Calculated properties

Q: What does HSE06 hybrid DFT give for CsScSe₂ (C2/c, monoclinic)?
A: The calculated energy gap is 2.90 eV.

Q: What does HSE06 hybrid DFT give for Li₃SBr (R3c, rhombohedral)?
A: The calculated energy gap is 5.14 eV.